Task: estimate the HSE06 on r2SCAN geometries result for a Ga atom (bonded to 4 O; 2.99 Å from the defect) at an O vacancy (charge 0; the missing O was bonded to 3 Ga; nearest metals Ga at 1.5 Å, Ga at 1.7 Å, Ga at 2.9 Å, Ga at 3.0 Å and Zn at 3.5 Å) in amorphous Ga-Zn oxide (Ga:Zn = 5:1) (remark: such values missed their lab check; a learned potential made the glass; the sign means little, as η is near 1).
Answer: quadrupole coupling C_Q of ⁷¹Ga 16.1 MHz

Q: What does DFT-HSE06 give for C on O's site next to interstitial Na in alpha-quartz SiO2 (P3221) (in its lowest form at each charge) (remark: not checked against measurements)?
A: The relaxation volume (charge -1, Fermi level at the valence band top) is 23.8 Å³, the relaxation volume (charge -1, Fermi level at the conduction band bottom) is 6.9 Å³, the slope of the formation energy with tensile biaxial strain in the (001) plane (charge -1, Fermi level at the valence band top) is -90 meV/%, the slope of the formation energy with tensile strain under uniaxial stress along [100] (charge -1, Fermi level at the valence band top, minimum over orientations) is -50 meV/% and the slope of the formation energy with tensile strain under uniaxial stress along [100] (charge -1, Fermi level at the valence band top, maximum over orientations) is -33 meV/%.

Task: estimate the harmonic transition-state theory on rev-vdW-DF2 result for the reaction Ni(CH2CHCH2)(Cp)* → Ni(Cp)* + CH2CHCH2* on Al-terminated NiAl(100) (remark: this method missed its lab check on barriers; the saddle has no imaginary mode on a rigid slab; the barrier may be too low, as DFT didn't follow the whole path).
Answer: log10 of the forward rate constant in s⁻¹ (200 °C) 11.3, log10 of the forward rate constant in s⁻¹ (300 °C) 11.5, log10 of the forward rate constant in s⁻¹ (400 °C) 11.6, log10 of the backward rate constant in s⁻¹ (300 °C, per site at unit coverages) 0.6 and log10 of the reaction probability per collision from the gas (300 °C) 0.0

Task: estimate the r2SCAN+rVV10 result for the band of the symmetric Ru-Si stretch of Si bonded to two C and three Ru (mixed with the motion of the slab's own bonds; one mode per cell) at the reacting site after the step SiMe3* → SiMe2* + Me* (earlier: SiMe3(NMe2) dissociates at its bond to NMe2) on bare Ru(0001) surface (1.0 nm² surface cell) (remark: the product may have lower forms).
Answer: mean length of the stretching bonds 2.401 Å, Cartesian force constant between the bond's two atoms (along the bond) 6.0 eV/Å² and share of the named motion in the band 37 %